magnesium oxide MgO, gap: G0W0, wavelength: 589, thickness: 500 by an independent-particle absorption spectrum (r2SCAN, shifted to G0W0's gap) -> computed offset of the absorption edge above Eg 0.00 eV, 589 nm refractive index 1.64, double refraction for 589 nm light 0.000; vs experiment: refractive index = 1.736 (fcc, at 589 nm)
magnesium gold protactinium oxide Mg2Au3PaO6 (C2/m), gap: HSE06, wavelength: 589, thickness: 500 by an independent-particle absorption spectrum (r2SCAN, shifted to HSE06's gap) -> computed offset of the absorption edge above Eg 0.03 eV, 589 nm refractive index 2.51, double refraction for 589 nm light 0.258